Calculated properties

clean strained-Si (001) surface (2×1, −3.0% in-plane strain), reaction S (adatom) + Si (top layer) → S (top layer) + Si (adatom) (incorporation of an adatom), 2.22 nm² cell by HSE06-D3(BJ)//r2SCAN+rVV10 (remark: not checked against measurements) → incorporation energy (negative if favorable) 0.23 eV